Zr$_3$AlCN in P$\bar{3}$m1, Ta$_{Zr}$ center (next to 3 C), 1 in 18
functional: DFT-r2SCAN
substitution energy: 0.06 eV